Crystal, System, Theory, Remark, Energy change on reactive adsorption of the gas-phase molecule (negative if exothermic) [eV]
"EtSH adsorbed on hydroxylated bixbyite Y2O3(111), with 3.1 bridging OH per nm²", "coverage 0.52 per nm², reacted: split into C2H5S (on Y) and H (on O), 1 S-H bond opened", RPBE-D3//r2SCAN+rVV10, not checked against measurements; other products may be lower, -1.72
"butanal adsorbed on Si0.5Ge0.5(100)-(2×1), with one H on each dimer atom", "coverage 0.82 per nm², reacted: C4H9O (with H from the surface, on Si)", HSE06-D3//r2SCAN+rVV10, not checked against measurements; one random arrangement of the alloy; other products may be lower, -2.03
"BMe3 adsorbed on bare Si(100), with buckled dimers (p(2×2))", "coverage 0.85 per nm², reacted: split into BC2H6 (on Si) and CH3 (on Si), 1 B-C bond opened", rev-vdW-DF2//r2SCAN+rVV10, the same calculation in r2SCAN+rVV10 missed its lab check; other products may be lower, -1.93
"adsorbed SiH4 on clean Pnma NiSi(010), with b the shortest cell edge", "coverage 0.89 per nm², reacted: split into SiH3 (on Ni and Si) and H (on Si), 1 Si-H bond opened", vdW-DF2, "not checked against measurements; the thin slab distorts; the surface is metastable, as it has a lower form; other products may be lower", -0.86
InMe3 adsorbed on amorphous SiO2 with 4.1 Si-CH3 per nm², "coverage 0.69 per nm², reacted: split into InC2H6 (on O) and CH3 (on Si), 1 In-C bond opened", rev-vdW-DF2//r2SCAN+rVV10, "not checked against measurements; one small patch, and a learned potential made the glass; other products may be lower", -1.48
"SiH2Cl2 adsorption on hydroxylated hexagonal La2O3(0001), OH coverage 10.0 nm⁻²", "coverage 0.83 per nm², reacted: split into SiH2 (on O) and 2 × Cl (on La), 2 Si-Cl bonds opened", ωB97M-V//r2SCAN+rVV10, "not checked against measurements; one of several forms of this termination; the surface is metastable, as it has a lower form; other products may be lower", -3.28
SiF4 on non-crystalline Al2O3 with 7.2 F per nm², "coverage 0.90 per nm², reacted: split into SiF3 (on Al, F and O) and F (on Al), 1 Si-F bond opened", HSE06-D3//r2SCAN+rVV10, "not checked against measurements; one small patch, and a learned potential made the glass; the surface is metastable, as it has a lower form; other products may be lower", -1.41
"HfI4 on NH2/NH-covered amorphous Si3N4 (4.3 and 4.3 per nm², respectively)", "coverage 0.86 per nm², reacted: split into HfI3 (on N) and I (on Si), 1 Hf-I bond opened", ωB97M-V//r2SCAN+rVV10, "not checked against measurements; one small patch, and a learned potential made the glass; the surface is metastable, as it has a lower form; other products may be lower", -2.44